Pd1 S1 Te1 in Pca2_1 by r²SCAN+rVV10 → calculated minimum vertical gap of the isolated monolayer minus its band gap 0.00 eV, single-layer E_vac − E_VBM (E_vac − EF for a metal) 5.58 eV, vacuum level difference across the freestanding monolayer 0.77 eV, calculated band gap increase from bulk to freestanding monolayer 1.24 eV, 2D magnetization M2D of a freestanding layer 0 μB per nm²